Simulation summary

- Sr$_{3}$Zn$_{3}$In in Cmcm, #63: r2SCAN meta-GGA unscreened free-carrier plasma energy ħω_p 2.76 eV, lowest principal unscreened plasma frequency 1.83 eV, lowest volume plasmon energy E$_{p}$ 10.31 eV, plasmonic quality factor −ε$_{1}$/ε$_{2}$ at 633 nm 0.77, solar absorptance of an opaque sample 36 %, luminous transmittance T$_{lum}$ for a 10 nm thin film 36 %
- ZrMnNi$_{6}$ in P4/mmm, #123: r2SCAN meta-GGA unscreened free-carrier plasma energy ħω_p 3.52 eV, lowest principal unscreened plasma frequency 2.33 eV, lowest volume plasmon energy E$_{p}$ 14.75 eV, solar absorptance of an opaque sample 39 %, luminous transmittance T$_{lum}$ for a 10 nm thin film 14 %, width of the hyperbolic frequency range 0.00 eV
- Ti$_{2}$V$_{2}$Al in I4/mmm, #139: r2SCAN meta-GGA unscreened free-carrier plasma energy ħω_p 3.18 eV, lowest volume plasmon energy E$_{p}$ 16.82 eV, solar absorptance of an opaque sample 43 %, luminous transmittance T$_{lum}$ for a 10 nm thin film 18 %, average imaginary part of the interband relative permittivity (800–2500 nm) 34
- Zr2Rh2In3 in C2/m: r2SCAN meta-GGA unscreened free-carrier plasma energy ħω_p 3.28 eV, lowest principal unscreened plasma frequency 2.41 eV, lowest volume plasmon energy E$_{p}$ 13.91 eV, solar absorptance of an opaque sample 44 %, luminous transmittance T$_{lum}$ for a 10 nm thin film 26 %, width of the hyperbolic frequency range 0.00 eV
- La$_{4}$NbN$_{5}$ in I4, #79: r2SCAN meta-GGA unscreened free-carrier plasma energy ħω_p 3.34 eV, lowest principal unscreened plasma frequency 3.04 eV, lowest volume plasmon energy E$_{p}$ 12.54 eV, solar absorptance of an opaque sample 65 %, luminous transmittance T$_{lum}$ for a 10 nm thin film 76 %, width of the hyperbolic frequency range 0.00 eV
- Ag$_{7}$Zn$_{3}$Ga$_{2}$ in Fmmm, #69: r2SCAN meta-GGA unscreened free-carrier plasma energy ħω_p 7.32 eV, lowest principal unscreened plasma frequency 7.08 eV, lowest volume plasmon energy E$_{p}$ 9.50 eV, plasmonic quality factor −ε$_{1}$/ε$_{2}$ at 633 nm 1.3, solar absorptance of an opaque sample 17 %, luminous transmittance T$_{lum}$ for a 10 nm thin film 23 %
- BaGe$_{6}$ in Cmcm, #63: r2SCAN meta-GGA unscreened free-carrier plasma energy ħω_p 4.44 eV, lowest principal unscreened plasma frequency 1.73 eV, lowest volume plasmon energy E$_{p}$ 12.96 eV, solar absorptance of an opaque sample 46 %, luminous transmittance T$_{lum}$ for a 10 nm thin film 17 %, width of the hyperbolic frequency range 0.55 eV
- Ti6ZnAs2 in P-62m: r2SCAN meta-GGA unscreened free-carrier plasma energy ħω_p 2.64 eV, lowest principal unscreened plasma frequency 1.77 eV, lowest volume plasmon energy E$_{p}$ 18.19 eV, plasmonic quality factor −ε$_{1}$/ε$_{2}$ at 633 nm 0.03, solar absorptance of an opaque sample 45 %, luminous transmittance T$_{lum}$ for a 10 nm thin film 26 %
- Ca$_{3}$Ag$_{2}$Al$_{7}$ in R$\bar{3}$m, #166: r2SCAN meta-GGA unscreened free-carrier plasma energy ħω_p 4.75 eV, lowest principal unscreened plasma frequency 3.52 eV, lowest volume plasmon energy E$_{p}$ 12.82 eV, plasmonic quality factor −ε$_{1}$/ε$_{2}$ at 633 nm 0.28, solar absorptance of an opaque sample 35 %, luminous transmittance T$_{lum}$ for a 10 nm thin film 22 %
- BiSc$_{6}$Se$_{5}$ in C2/m, #12: r2SCAN meta-GGA unscreened free-carrier plasma energy ħω_p 3.40 eV, lowest principal unscreened plasma frequency 2.79 eV, lowest volume plasmon energy E$_{p}$ 18.19 eV, solar absorptance of an opaque sample 51 %, luminous transmittance T$_{lum}$ for a 10 nm thin film 59 %, width of the hyperbolic frequency range 0.00 eV
- Y$_{3}$O$_{2}$N in Pnma, #62: r2SCAN meta-GGA unscreened free-carrier plasma energy ħω_p 5.86 eV, lowest principal unscreened plasma frequency 5.48 eV, lowest volume plasmon energy E$_{p}$ 3.06 eV, width of the transparency window above the plasmon 0.71 eV, plasmonic quality factor −ε$_{1}$/ε$_{2}$ at 633 nm 6.1, solar absorptance of an opaque sample 16 %
- Ho$_{3}$Os in Pnma, #62: r2SCAN meta-GGA unscreened free-carrier plasma energy ħω_p 2.10 eV, lowest volume plasmon energy E$_{p}$ 13.42 eV, solar absorptance of an opaque sample 44 %, luminous transmittance T$_{lum}$ for a 10 nm thin film 23 %, width of the hyperbolic frequency range 0.00 eV, average imaginary part of the interband relative permittivity (800–2500 nm) 37
- RhCu5 in Cmmm: r2SCAN meta-GGA unscreened free-carrier plasma energy ħω_p 4.87 eV, lowest principal unscreened plasma frequency 4.32 eV, plasmonic quality factor −ε$_{1}$/ε$_{2}$ at 633 nm 0.53, solar absorptance of an opaque sample 34 %, luminous transmittance T$_{lum}$ for a 10 nm thin film 23 %, width of the hyperbolic frequency range 0.00 eV
- BaZn$_{4}$ in I4/mmm, #139: r2SCAN meta-GGA unscreened free-carrier plasma energy ħω_p 4.99 eV, lowest principal unscreened plasma frequency 4.42 eV, lowest volume plasmon energy E$_{p}$ 10.00 eV, plasmonic quality factor −ε$_{1}$/ε$_{2}$ at 633 nm 0.47, solar absorptance of an opaque sample 33 %, luminous transmittance T$_{lum}$ for a 10 nm thin film 25 %
- CaCuZnGa$_{2}$ in I$\bar{4}$m2, #119: r2SCAN meta-GGA unscreened free-carrier plasma energy ħω_p 6.63 eV, lowest principal unscreened plasma frequency 6.29 eV, lowest volume plasmon energy E$_{p}$ 13.16 eV, plasmonic quality factor −ε$_{1}$/ε$_{2}$ at 633 nm 0.54, solar absorptance of an opaque sample 33 %, luminous transmittance T$_{lum}$ for a 10 nm thin film 36 %
- gamma-MoC in P-6m2: r2SCAN meta-GGA unscreened free-carrier plasma energy ħω_p 4.17 eV, lowest principal unscreened plasma frequency 3.76 eV, lowest volume plasmon energy E$_{p}$ 14.92 eV, solar absorptance of an opaque sample 52 %, luminous transmittance T$_{lum}$ for a 10 nm thin film 20 %, width of the hyperbolic frequency range 0.02 eV
- Tm$_{2}$Zn$_{17}$ in R$\bar{3}$m, #166: r2SCAN meta-GGA unscreened free-carrier plasma energy ħω_p 4.51 eV, lowest principal unscreened plasma frequency 4.43 eV, lowest volume plasmon energy E$_{p}$ 12.54 eV, plasmonic quality factor −ε$_{1}$/ε$_{2}$ at 633 nm 0.04, solar absorptance of an opaque sample 34 %, luminous transmittance T$_{lum}$ for a 10 nm thin film 14 %
- Ca$_{2}$PtCu$_{4}$Ge$_{3}$ in P$\bar{4}$m2, #115: r2SCAN meta-GGA unscreened free-carrier plasma energy ħω_p 5.01 eV, lowest principal unscreened plasma frequency 2.28 eV, lowest volume plasmon energy E$_{p}$ 14.06 eV, plasmonic quality factor −ε$_{1}$/ε$_{2}$ at 633 nm 0.96, solar absorptance of an opaque sample 33 %, luminous transmittance T$_{lum}$ for a 10 nm thin film 37 %
- TmIrGe in Pnma, #62: r2SCAN meta-GGA unscreened free-carrier plasma energy ħω_p 2.58 eV, lowest principal unscreened plasma frequency 2.08 eV, lowest volume plasmon energy E$_{p}$ 18.59 eV, solar absorptance of an opaque sample 53 %, luminous transmittance T$_{lum}$ for a 10 nm thin film 31 %, width of the hyperbolic frequency range 0.00 eV
- LaAgZn in Pnma, #62: r2SCAN meta-GGA unscreened free-carrier plasma energy ħω_p 3.34 eV, lowest principal unscreened plasma frequency 2.82 eV, lowest volume plasmon energy E$_{p}$ 11.75 eV, plasmonic quality factor −ε$_{1}$/ε$_{2}$ at 633 nm 0.81, solar absorptance of an opaque sample 32 %, luminous transmittance T$_{lum}$ for a 10 nm thin film 36 %
- Eu$_{2}$CdTl in Fm$\bar{3}$m, #225: r2SCAN meta-GGA unscreened free-carrier plasma energy ħω_p 3.15 eV, lowest volume plasmon energy E$_{p}$ 8.14 eV, plasmonic quality factor −ε$_{1}$/ε$_{2}$ at 633 nm 0.04, solar absorptance of an opaque sample 40 %, luminous transmittance T$_{lum}$ for a 10 nm thin film 25 %, average imaginary part of the interband relative permittivity (800–2500 nm) 31
- La$_{3}$Rh$_{4}$Ga$_{4}$ in C2/m, #12: r2SCAN meta-GGA unscreened free-carrier plasma energy ħω_p 3.53 eV, lowest principal unscreened plasma frequency 2.47 eV, lowest volume plasmon energy E$_{p}$ 12.88 eV, plasmonic quality factor −ε$_{1}$/ε$_{2}$ at 633 nm 0.11, solar absorptance of an opaque sample 39 %, luminous transmittance T$_{lum}$ for a 10 nm thin film 24 %
- Sr3Pt7Ag2 in R-3m: r2SCAN meta-GGA unscreened free-carrier plasma energy ħω_p 3.35 eV, lowest principal unscreened plasma frequency 2.56 eV, plasmonic quality factor −ε$_{1}$/ε$_{2}$ at 633 nm 0.33, solar absorptance of an opaque sample 41 %, luminous transmittance T$_{lum}$ for a 10 nm thin film 24 %, width of the hyperbolic frequency range 0.00 eV
- MgPt$_{3}$Cu$_{2}$ in Cmmm, #65: r2SCAN meta-GGA unscreened free-carrier plasma energy ħω_p 6.00 eV, lowest principal unscreened plasma frequency 5.00 eV, plasmonic quality factor −ε$_{1}$/ε$_{2}$ at 633 nm 0.46, solar absorptance of an opaque sample 33 %, luminous transmittance T$_{lum}$ for a 10 nm thin film 27 %, width of the hyperbolic frequency range 0.00 eV